Computed values

- cubic Mg₃ZnTe₄ [P4̄3m, No. 215], (1 1 0) slab, against: water: band alignment in G0W0 (on r²SCAN's bands) electron affinity from one-shot GW 3.49 eV, E_CBM − E(H⁺/H₂) at pH 7 (G0W0, vacuum energy scale) 0.53 eV, hole driving force for water oxidation (G0W0, pH 7) 1.72 eV, min(HER margin, OER margin) at pH = 7 (G0W0, lowest-energy facet) 0.53 eV